Calculated properties

At the LDA level, the (010) surface of Ga3P2As (Imm2) (5.8 Å film) (remark: doubtful: the gap is so narrow that the bands may be crossed or inverted) shows a calculated band gap of 0.10 eV. According to PBE0@PBE, Zr2SnPtS8 (C2/m) has a calculated band gap of 2.15 eV.